DFT results

Formula, Symmetry, Functional, Result
MgSe4V2, "Fd-3m, no. 227", mBEEF, theoretical band gap 0.00 eV
NbPdSi, "Pnma, no. 62", DFT-HSE06, density of states within about 0.4 eV of the Fermi level 0.421 states/eV per atom